Formula; System; Method; Remark; Forward barrier E_a,fwd, referenced to the adsorbed reactant [eV]; Reverse reaction barrier with respect to separately adsorbed products [eV]
H abstraction from HCOOH* forming HCOO* and H* on Rh(111) functionalized with 1.3 acac per nm²; 1.57 nm² cell, acac: acetylacetonate; optB88-vdW//rev-vdW-DF2; the same calculation in rev-vdW-DF2 missed its lab check on clean surfaces' barriers; 0.43; 1.07